compound  symmetry  system  functional  result
carbon  -  Si_C in a sheet, 1 in 32  PBEsol  lattice constant a 2.481 Å; thickness excluding van der Waals radii 1.242 Å; average distance from the impurity site to the 3 nearest atoms 1.755 Å; change in the in-plane area per atom 1.593 %
Cd2ClP  R3m  -  PBEsol  lattice constant a 4.283 Å; c-axis lattice parameter 20.58 Å
K2NbO6Sb  Pm  -  PBEsol  lattice constant a 3.981 Å; unit cell dimension b 7.933 Å; c-axis lattice parameter 4.005 Å
B2MnMoO6  R-3  -  PBEsol  lattice constant a 4.715 Å; c-axis lattice parameter 15.01 Å